DFT results

## Ba$_3$YMnS$_6$ [R-3c, rhombohedral], (10-11) surface, top layer S, then Mn
r²SCAN+rVV10 results
work function: 5.3 eV

## MnNb$_3$O$_6$ [C2/m, monoclinic], (10-1) surface, top layer 4 O, then a half-occupied layer of Mn and Nb
r²SCAN results
work function: 3.8 eV